compound; space group; system; theory; remark; result
YRh4Ge2; P42/mnm; Pt substituting for Rh, 1 in 16; TM; doubtful: it includes the strain energy of another functional's geometry; substitution energy -0.15 eV
trigonal lithium barium strontium antimonide (Li2BaSrSb2); P-3m1; neutral Sr_Ba, 24-atom cell; GGA-PBEsol; -; "calculated widest gap near the Fermi level 0.528 eV; calculated gap between filled and empty levels 0.528 eV"
monoclinic intermetallic AgRh3Ni4Pt; Cm; -; HSE; doubtful: the cell isn't fully relaxed; net magnetic moment 0.86 μB per atom
rhombohedral zirconium titanium germanide (ZrTi6Ge4); R-3m; -; GGA-PBEsol; without LO-TO splitting; highest zone-center phonon frequency 325 cm⁻¹
monoclinic calcium zinc phosphide (CaZnP); C2/m; (110) slab, 11.2 Å film; HSE; doubtful: it includes the strain energy of another functional's geometry; surface energy 1.13 J/m²
cubic intermetallic V6IrAu; Pm-3; -; SOGGA; -; density of states within about 0.4 eV of the Fermi level 1.062 states/eV per atom
monoclinic SrPb2O2Cl2; C2/m; -; HSE; doubtful: it includes the strain energy of another functional's geometry; formation energy -1.73 eV per atom
orthorhombic BiSbSe3; Pmn2_1; neutral O_i, 40-atom cell, from the pure elements; r2SCAN+D3(BJ); -; formation energy -0.63 eV
hexagonal La2Ni2AsP; P-6m2; (11-20) slab, 6.1 Å film; r²SCAN; -; electron affinity 3.13 eV
orthorhombic FeSeO4 (iron(II) selenate); Pmn2_1; N_O (site 1 of 3), 6.25% N; HISS; "not the ground state; doubtful"; calculated widest gap near the Fermi level 3.336 eV
β-RbCrCl3; -; (100) slab, 12.0 Å film; SOGGA; "not the ground state; doubtful: it includes the strain energy of another functional's geometry"; surface energy 0.12 J/m²
monoclinic zirconium titanium nitride (Zr3TiN4); C2/m; O_N (next to 2 Ti and 4 Zr), 25% O; GGA-PBEsol; -; density of states within about 0.4 eV of the Fermi level 0.390 states/eV per atom
orthorhombic calcium platinum germanide (CaPtGe); Imm2; (100) slab, 8.6 Å film; r²SCAN; -; surface energy 1.14 J/m²
monoclinic lithium tin bismuth selenide (LiSn2BiSe4); P2/m; neutral Li_Bi, 32-atom cell, from the pure elements; r²SCAN; -; formation energy -1.35 eV
SnSb2Te4; R-3m; As substituting for Sn, 1 in 4; GGA-PBEsol; -; calculated gap between filled and empty levels 0.000 eV
rhombohedral intermetallic PtPd3In4; R-3m; -; HSE; -; density of states within about 0.4 eV of the Fermi level 0.290 states/eV per atom
tetragonal intermetallic ZrMnPt2; I4/mmm; -; mBEEF; doubtful: it includes the strain energy of another functional's geometry; formation energy -0.94 eV per atom
monoclinic AuPO4 (gold(III) phosphate); C2/c; -; N12; doubtful: it relaxed to a cell whose proportions differ from the given one's by over 8%; elastic Debye temperature 233.5 K
Ni7Au2; P-31m; neutral Ni-on-Au antisite, 27-atom cell, Au-rich; r²SCAN; -; formation energy -0.67 eV
monoclinic intermetallic Pd2Au; C2/c; (001) slab, 9.2 Å film; OFR2; -; density of states within about 0.2 eV of the Fermi level 1.757 states/eV per atom
tetragonal intermetallic Ca3Zn2Ga; P4/mmm; -; DFT-LDA; -; density of states within about 0.2 eV of the Fermi level 0.541 states/eV per atom
tetragonal tantalum niobium oxide (Ta2NbO6); P4_2/mnm; -; MACE-MPA-0 (machine-learned potential); -; bulk modulus 224 GPa
trigonal NbW3S7Te; P3m1; neutral Nb_i, 36-atom cell; r2SCAN+D3(BJ); -; density of states within about 0.4 eV of the Fermi level 0.340 states/eV per atom
tetragonal hafnium zirconium carbide (HfZr4C5); I4/mmm; (110) slab, 4.7 Å film; SG4; doubtful: it includes the strain energy of another functional's geometry; surface energy 1.96 J/m²
tetragonal intermetallic SrPd4Bi2; I4/mcm; neutral Pd_Bi, 28-atom cell; r²SCAN; -; "mean outward shift of the defect site's first shell of neighbours -0.027 Å; largest shift of a host atom 0.251 Å"
rhombohedral intermetallic Zr2VFe3; R-3m; Ta_Zr, 1 in 8; r²SCAN; doubtful; "lattice constant a 5.065 Å; lattice constant c 12.27 Å; mean distance from the doped site to its 16 nearest neighbours 2.967 Å; change in volume per atom -1.442 %"
triclinic Sc6P2Te3S; P-1; -; r2SCAN+SOC; -; density of states within about 0.4 eV of the Fermi level 0.450 states/eV per atom
tetragonal manganese telluride (MnTe4); P4/mcc; -; r²SCAN; "not the ground state; doubtful: it relaxed to a cell whose proportions differ from the given one's by over 8%"; "density of states within about 0.4 eV of the Fermi level 0.534 states/eV per atom; spin polarisation near the Fermi level 51.37 %; elastic constant C11 53.94 GPa; elastic constant C12 20.04 GPa; elastic constant C13 14.36 GPa; elastic constant C33 33.72 GPa"
trigonal La3Rh9B2Ge; P-3m1; -; SOGGA; -; density of states within about 0.4 eV of the Fermi level 0.545 states/eV per atom
C-type scandia; -; Si_O, 1 in 24; r2SCAN+D3(BJ)-ATM; -; substitution energy 9.74 eV
monoclinic intermetallic Ta6Nb5; C2/m; (100) slab, 11.7 Å film; r2SCAN+rVV10; -; work function 3.61 eV
TiCo6Si6; P-31m; Ga substituting for Si (site 1 of 3), 1 in 18; HSE; doubtful; substitution energy 1.09 eV